{"formula": "(100) PdFeSb6 surface", "sg": "Pn-3, no. 201", "case": "slab: large", "xc": "the study of adsorption in HSE06+D4 (starting from r2SCAN+rVV10's structures)", "adsorption energy E_ads of CO calculated using HSE06 with the D4 dispersion correction [eV]": -2.40}
{"formula": "(0001) TiZr2N surface", "sg": "P63/mmc, no. 194", "xc": "the study of adsorption in HSE06+D4 (starting from r2SCAN's structures)", "adsorption energy E_ads of CO calculated using HSE06 with the D4 dispersion correction [eV]": -4.014}
{"formula": "(010) Na3GeTe3 surface", "sg": "P21/c, no. 14", "xc": "the study of adsorption in HSE06+D4 (starting from r2SCAN+rVV10's structures)", "adsorption energy E_ads of CO calculated using HSE06 with the D4 dispersion correction [eV]": -0.33}
{"formula": "(100) HgAg2SiTe2S2 surface", "sg": "C2, no. 5", "xc": "the study of adsorption in HSE06+D4 (starting from r2SCAN+rVV10's structures)", "adsorption energy E_ads of CO calculated using HSE06 with the D4 dispersion correction [eV]": -0.26}
{"formula": "(010) Zn2HgTe3 surface", "sg": "Cc, no. 9", "xc": "the study of adsorption in HSE06+D4 (starting from r2SCAN+rVV10's structures)", "adsorption energy E_ads of CO calculated using HSE06 with the D4 dispersion correction [eV]": -0.32}
{"formula": "(100) PtZr3C surface", "sg": "Pnma, no. 62", "case": "slab: large", "xc": "the study of adsorption in HSE06+D4 (starting from r2SCAN+rVV10's structures)", "adsorption energy E_ads of CO calculated using HSE06 with the D4 dispersion correction [eV]": -2.95}
{"formula": "(110) cubic CdTe surface", "xc": "the study of adsorption in HSE06+D4 (starting from r2SCAN+rVV10's structures)", "adsorption energy E_ads of CO calculated using HSE06 with the D4 dispersion correction [eV]": -0.28}
{"formula": "La3BeAlS7", "sg": "P63", "case": "(10-10) surface", "xc": "the study of adsorption in HSE06+D4 (starting from r2SCAN's structures)", "adsorption energy E_ads of CO calculated using HSE06 with the D4 dispersion correction [eV]": -0.48}
{"formula": "(110) OsSi2 surface", "sg": "Cmce, no. 64", "xc": "the study of adsorption in HSE06+D4 (starting from r2SCAN+rVV10's structures)", "adsorption energy E_ads of CO calculated using HSE06 with the D4 dispersion correction [eV]": -1.87}
{"formula": "(010) CdLaCsTe3 surface", "sg": "Cmcm, no. 63", "xc": "the study of adsorption in HSE06+D4 (starting from r2SCAN+rVV10's structures)", "adsorption energy E_ads of CO calculated using HSE06 with the D4 dispersion correction [eV]": -0.27}
{"formula": "(010) SnMgAsP surface", "sg": "Cc, no. 9", "case": "slab: large", "xc": "the study of adsorption in HSE06+D4 (starting from r2SCAN's structures)", "adsorption energy E_ads of CO calculated using HSE06 with the D4 dispersion correction [eV]": -0.72}
{"formula": "(110) Os2Zr4N surface", "sg": "Fd-3m, no. 227", "xc": "the study of adsorption in HSE06+D4 (starting from r2SCAN's structures)", "remark": "on one of two sides that nearly tie", "adsorption energy E_ads of CO calculated using HSE06 with the D4 dispersion correction [eV]": -2.93}
{"formula": "(21-1) Sn5O6 surface", "sg": "P21/c, no. 14", "xc": "the study of adsorption in HSE06+D4 (starting from r2SCAN+rVV10's structures)", "adsorption energy E_ads of CO calculated using HSE06 with the D4 dispersion correction [eV]": -0.41}
{"formula": "(210) ordered Mg0.75Zn0.25Se surface", "sg": "P-43m, no. 215", "xc": "the study of adsorption in HSE06+D4 (starting from r2SCAN's structures)", "adsorption energy E_ads of CO calculated using HSE06 with the D4 dispersion correction [eV]": -0.53}
{"formula": "(001) InAu3Mg2Ac3 surface", "sg": "Amm2, no. 38", "xc": "the study of adsorption in HSE06+D4 (starting from r2SCAN's structures)", "adsorption energy E_ads of CO calculated using HSE06 with the D4 dispersion correction [eV]": -1.34}
{"formula": "(11-20) TaTlBr3Cl3 surface", "sg": "R3m, no. 160", "xc": "the study of adsorption in HSE06+D4 (starting from r2SCAN+rVV10's structures)", "adsorption energy E_ads of CO calculated using HSE06 with the D4 dispersion correction [eV]": -0.18}
{"formula": "Sb2Te2S", "sg": "R-3m", "case": "(0001) surface", "xc": "the study of adsorption in HSE06+D4 (starting from r2SCAN+rVV10's structures)", "adsorption energy E_ads of CO calculated using HSE06 with the D4 dispersion correction [eV]": -0.11}